Calculated properties

## tetragonal Hf$_{2}$TiSb (I$\bar{4}$)
DFT-r2SCAN results
volumetric mass density: 10.41 g/cm3
E$_{hull}$ (compound itself excluded from the hull): 18 meV/atom
crystal binding energy relative to isolated atoms: 5.42 eV per atom
N(E$_{F}$): 0.62 per eV per atom

## hexagonal Ba$_{3}$(BO$_{3}$)As (P6$_{3}$/mmc)
an independent-particle absorption spectrum (r2SCAN, shifted to HSE06's gap) results
birefringence Δn at 589 nm: 0.006
index of refraction n for 589 nm light: 2.42
calculated absorption onset relative to the band gap: 0.33 eV

## rhombohedral Li$_{2}$FeIO$_{6}$ (R$\bar{3}$)
PET-OMat, quasi-harmonic to first order, on a structure that the potential relaxed and DFT didn't results
α$_{L}$ (directional avg., 300 K, ML potential): 13.0 ppm/°C
Grüneisen parameter γ at 300 K (MLIP): 1.45
α$_{V}$ K$_{T}$ (300 K, ML potential): 4.40 MPa/K
lattice thermal expansion coefficient (1/a)(da/dT) at 300 K with an ML potential: 30.0 ppm/°C
linear thermal expansion coefficient along the b axis at 300 K from a machine-learned potential: 30.0 ppm/°C
coefficient of linear thermal expansion parallel to c at 300 K (machine learning force field): -21.1 ppm/°C

## orthorhombic lanthanum nickel carbide (LaNiC$_{2}$) (Amm2)
PBE with spin-orbit coupling results
average spin splitting at the Fermi level (PBE): 57 meV

## trigonal Lu$_{2}$SnI$_{2}$ (P$\bar{3}$m1)
r2SCAN+rVV10 results
ΔH$_{f}$: -1.16 eV per atom

## triclinic CaGaAlO$_{4}$ (P1)
a calculation of effective masses (r2SCAN on HSE06's structure, without spin-orbit coupling) results
minimum eigenvalue of the hole effective-mass tensor: 5.87 m₀
hole effective mass in the heaviest direction: 30.11 m₀
energy separation between the highest and second-highest valence bands at the VBM k-point: 0.19 eV
closest approach in energy of the next band to the lowest conduction band in the vicinity of the CBM: 2.03 eV
minimum splitting between the top two valence bands near the VBM: 0.06 eV

## MoSi2-type Ti$_{2}$Zn
DFT-PBEsol results
room-temperature resistivity: 46.3 uOhm cm

## tetragonal CsSb$_{2}$Br$_{7}$ (I4/mmm)
r2SCAN+rVV10 results
energy separation between the highest and second-highest valence bands at the VBM k-point: 0.31 eV
closest approach in energy of the next band to the lowest conduction band in the vicinity of the CBM: 0.00 eV
minimum splitting between the top two valence bands near the VBM: 0.27 eV
heavier-carrier mean m*: 0.21 m₀

## orthorhombic Rb$_{2}$TeSe$_{2}$ (Cmc2$_{1}$)
DFT-HSE06 results
calculated min. direct gap: 1.53 eV

## Y3ZrH12 (Imm2)
DFT-r2SCAN results
ΔH$_{f}$: -0.64 eV per atom

## hexagonal Hf$_{5}$Ge$_{3}$C (P6$_{3}$/mcm)
PBEsol, Reuss's bound at 300 K results
Reuss lower bound on the bulk modulus at T = 300 K from GGA-PBEsol: 149.9 GPa

## monoclinic LuAlF$_{6}$ (C2/m)
DFT-r2SCAN results
static relative permittivity: 5.3

## hexagonal SrAgP (P6$_{3}$/mmc)
r2SCAN+rVV10 results
hole effective mass in the heaviest direction: 0.91 m₀
energy separation between the highest and second-highest valence bands at the VBM k-point: 0.00 eV
closest approach in energy of the next band to the lowest conduction band in the vicinity of the CBM: 0.00 eV
minimum splitting between the top two valence bands near the VBM: 0.00 eV
heavier-carrier mean m*: 0.55 m₀
electron–hole directional contrast: 1.4

## tetragonal KSn$_{2}$Ta$_{3}$O$_{10}$ (P4/mmm)
r2SCAN, averaged at 300 K results
avg. m$_{h}$*: 0.65 m₀

## MgAl3Te4I (R3m)
r2SCAN+rVV10 results
magnetization M: 0.00 μ_B/atom

## hexagonal SrCu (P6$_{3}$/mmc)
DFT-PBEsol results
λ$_{ep}$⟨(ħω)²⟩: 25 meV²
Allen–Dynes logarithmic average frequency: 10.4 meV